{"compound": "O diffusion along the Σ9 (114)[1-10] STGB in fcc Cu", "method": "r2SCAN meta-GGA", "remark": "this method missed its lab check", "migration barrier of the interstitial O (along [1-10]) [eV]": 0.48, "migration barrier of the interstitial O (along [22-1]) [eV]": 1.11}
{"compound": "O diffusion along the Σ19 (116)[1-10] symmetric tilt grain boundary in bcc Mo", "method": "RPBE", "remark": "the same calculation in r2SCAN missed its lab check", "migration barrier of the interstitial O (along [1-10]) [eV]": 0.69, "migration barrier of the interstitial O (along [33-1]) [eV]": 2.47}